DFT results

Compound & Case & Functional & Remark & Result \\
\hline
Si-Si scission by OH⁻(aq) (Si model cluster: Si(SiH₃)F₂-SiH₃) & 2 further explicit waters, etchant at 1 mol/L, associative path & PBE0-D3(BJ)/SMD//B3LYP-D4 & this method missed its lab check & Gibbs energy barrier at 25 °C (largest rise from the reactants or any minimum reached first) 39.7 kJ/mol; log10 of the Eyring rate per bond in s⁻¹ (25 °C, 1 mol/L of etchant) 5.8 \\
the aqueous cleavage of the Ge-O bond of GeF3-OSiH3 (a cluster model of SiGe's oxide) by acid hydrolysis with H3O⁺ & 3 further explicit waters, etchant at 1 mol/L, an alternative to the lowest path found, associative path & ωB97M-V/SMD//B3LYP-D4 & this method missed its lab check; rough, as a constrained structure stands in for a saddle; the vibrations don't confirm a saddle & Gibbs energy barrier at 25 °C (largest rise from the reactants or any minimum reached first) 51.1 kJ/mol \\
the aqueous cleavage of the Si-O bond of SiF3-OSiH3 (a cluster model of SiO2) by HF & 6 further explicit waters, etchant at 1 mol/L, associative path & ωB97M-V/C-PCM//B3LYP-D4 & this method missed its lab check; rough, as its top isn't a saddle & Gibbs energy barrier at 25 °C (largest rise from the reactants or any minimum reached first) 47.8 kJ/mol; log10 of the Eyring rate per bond in s⁻¹ (25 °C, 1 mol/L of etchant) 4.4 \\
aqueous cleavage of the Si-O bond of Si-OH at a corner of the cube Si8O12, whose other corners bear H (a cluster model of SiO2) by OH⁻ & 3 further explicit waters, etchant at 1 mol/L, associative path & LC-ωPBE-D3(BJ)/SMD//B3LYP-D4 & this method missed its lab check & Gibbs energy barrier at 25 °C (largest rise from the reactants or any minimum reached first) 67.8 kJ/mol; log10 of the Eyring rate per bond in s⁻¹ (25 °C, 1 mol/L of etchant) 0.9 \\
oxidation of the Ge-Ge bond of cluster-model germanium, Ge(OH)₃-GeH₃, by H₂O₂ with added HF in water & 3 further explicit waters, etchant at 1 mol/L, its parts already together, an alternative to the lowest path found, multistep oxidation & r2SCAN-D4/SMD//B3LYP-D4 & this method missed its lab check; rough, as a constrained structure stands in for a saddle; ωB97M-V's barriers for Ge and SiGe are far above those from measured etch rates & Gibbs energy barrier at 25 °C (largest rise from the reactants or any minimum reached first) 75.6 kJ/mol \\
aqueous H₂O₂ oxidizing the Si-Si bond of the silicon model cluster SiH₃-SiH₃ & 1 further explicit water, etchant at 1 mol/L, one-step oxidation & PBE0-D3(BJ)/SMD//B3LYP-D4 & this method missed its lab check & Gibbs energy barrier at 25 °C (largest rise from the reactants or any minimum reached first) 130.7 kJ/mol; log10 of the Eyring rate per bond in s⁻¹ (25 °C, 1 mol/L of etchant) -10.1 \\
aqueous-phase scission of the silicon–nitrogen bond in SiF₃-N(CH₃)₂ (a molecular model for SiCN) by H₃PO₄ & 3 further explicit waters, etchant at 1 mol/L, associative path & r2SCAN-D4/SMD//B3LYP-D4 & this method missed its lab check; another path, with a much lower barrier, may be taken instead; rough, as its top isn't a saddle; ωB97M-V's Si-N barriers are far below those from measured etch rates & Gibbs energy barrier at 25 °C (largest rise from the reactants or any minimum reached first) 65.8 kJ/mol; log10 of the Eyring rate per bond in s⁻¹ (25 °C, 1 mol/L of etchant) 1.3 \\
the aqueous oxidation of the Si-Si bond of SiH3-SiH3 (a cluster model of silicon) by Cl2 & 3 further explicit waters, etchant at 1 mol/L, one-step oxidation & LC-ωPBE-D3(BJ)/SMD//B3LYP-D4 & this method missed its lab check & Gibbs energy barrier at 25 °C (largest rise from the reactants or any minimum reached first) 109.9 kJ/mol; log10 of the Eyring rate per bond in s⁻¹ (25 °C, 1 mol/L of etchant) -6.5 \\
aqueous cleavage of the Si-C bond of SiF3-CH=CH2 (a cluster model of a low-k film, as made or after a plasma) by acid hydrolysis with H3O⁺ & 3 further explicit waters, etchant at 1 mol/L, associative path & LC-ωPBE-D3(BJ)/SMD//B3LYP-D4 & this method missed its lab check; probably too high, as the hydronium must stay beside the bond & Gibbs energy barrier at 25 °C (largest rise from the reactants or any minimum reached first) 146.9 kJ/mol; log10 of the Eyring rate per bond in s⁻¹ (25 °C, 1 mol/L of etchant) -12.9 \\
Ge-O bond breaking by H2O in the water-solvated Ge(OH)-OGeOH cluster model of GeO & 3 further explicit waters, in pure water, associative path & ωB97M-V/C-PCM//B3LYP-D4 & this method missed its lab check & Gibbs energy barrier at 25 °C (largest rise from the reactants or any minimum reached first) 40.1 kJ/mol; log10 of the Eyring rate per bond in s⁻¹ (25 °C, in pure water) 5.8 \\
the aqueous cleavage of the Si-O bond of Si(OSiH3)2(OH)-OH (a cluster model of SiO2) by OH⁻ & 3 further explicit waters, etchant at 1 mol/L, associative path & ωB97M-V/SMD//B3LYP-D4 & this method missed its lab check & Gibbs energy barrier at 25 °C (largest rise from the reactants or any minimum reached first) 56.0 kJ/mol; log10 of the Eyring rate per bond in s⁻¹ (25 °C, 1 mol/L of etchant) 3.0; log10 of the second-order Eyring rate constant per bond in L mol⁻¹ s⁻¹ (25 °C, dilute limit) 5.5 \\
wet-etch step in which F⁻ cleaves the Si-O bond of Si(CH₂OH)(OH)₂-OSiH₃, a cluster representing a low-κ film or a silane monolayer, in aqueous solution & 3 further explicit waters, etchant at 1 mol/L, associative path & r2SCAN-D4/SMD//B3LYP-D4 & this method missed its lab check & Gibbs energy barrier at 25 °C (largest rise from the reactants or any minimum reached first) 43.2 kJ/mol; log10 of the Eyring rate per bond in s⁻¹ (25 °C, 1 mol/L of etchant) 5.2 \\